DFT results

formula  symmetry  system  method  remark  result  lab value
low cristobalite (SiO2)  -  +2.4% [100] uniaxial strain  DFT-PBEsol  -  length of lattice vector c 7.076 Å; mass density 2.162 g/cc; average nearest-neighbor distance ⟨d_NN⟩ 1.619 Å; smallest first-neighbour distance of silicon 1.618 Å; longest Si bond length in the first coordination shell 1.620 Å; mean lateral strain ε_lat 0.295 %  unstrained SiO2 (cristobalite, P41212): density = 2.26 g/cm³ (X-ray density, phase in fly ash sintered at 1200 C, X-ray diffraction); unstrained SiO2 (low-cristobalite, P41212): a = 4.97, c = 6.94 Å
HfVO4  P4/mmm  at 3 GPa  DFT-PBE  -  net magnetic moment μ 0.17 μB per atom  -
Ir2NiSi6  I4/mmm  -  DFT-PBEsol  -  D(E) averaged from about 0.2 eV below to about 0.2 eV above E_F 0.271 states/eV per atom  -
ordered Hf0.5Zr0.5Si2  Pmma  +0.5% biaxial strain parallel to (010)  DFT-PBE  -  cell volume per atom 16.7 Å³ per atom  -
SnAg4Mg  F-43m  -  DFT-PBEsol  doubtful: it includes the strain energy of another functional's geometry  formation energy per atom -0.05 eV atom⁻¹  -
CsAuSe  Cmcm  +3.6% uniaxial strain along [100], other dimensions held  PW91  -  calculated electronic band gap 1.70 eV  -
ordered Hf0.75Ti0.25O2  P2/m  +0.5% biaxial strain parallel to (100)  MACE-MPA-0 (machine-learned potential)  -  cell volume per atom 12.3 Å³ per atom  -
w-BN  P63mc  -2.4% uniaxial strain along [11-20]  GFN1-xTB (tight binding)  -  calculated electronic band gap 9.42 eV  unstrained BN (hexagonal, P63/mmc): band gap = 5.97 eV (single crystal)
BiAlO3  R3m  at 2.5 GPa  GLLB-SC  -  average electron effective mass 0.34 m_0  -
TaScO4  Cmc21  -  MACE-MPA-0 (machine-learned potential)  -  formation energy per atom -3.25 eV atom⁻¹  -
In2MnPbTe4  I-42m  -  LAK  -  net magnetic moment μ 0.00 μB per atom  -
AlCr3N  Pm-3m  -  MACE-MPA-0 (machine-learned potential)  -  min. optical phonon freq. at Γ (imag. as negative) 79.78 cm⁻¹  -